DFT results

Crystal & Case & Theory & Remark & IR intensity per cell from the dynamic dipole normal to the surface [km/mol] \\
\hline
α-cristobalite SiO2(101) with 4.9 single silanols per nm² & band of the bend of OH bonded to Hf and Zr (mixed with the Hf-O stretch of OH bonded to Hf and Zr; the lower in wavenumber of 2 such; one mode per cell) at the reacting site after the step Hf-O-H* + ZrCl4 → Hf-O-ZrCl3* + HCl (earlier: HfCl4 binds at O-H and loses Cl as HCl, then H2O replaces the grafted group's Cl with OH, releasing HCl (three times)), 1.6 nm² cell & r2SCAN+rVV10 & not checked against measurements; the product may have lower forms & 94 \\
Si(001)-2×1 surface without adsorbates & band of the bend of SiH bonded to two Cl and Ge (the lower in wavenumber of 2 such; one mode per cell) at the reacting site after the step SiH2Cl2(g) → SiHCl2* + H* (at the two atoms of one dimer (bare Si and bare Ge)), computational cell 2.4 nm² in area & rev-vdW-DF2 & not checked against measurements; the product may have lower forms & 76 \\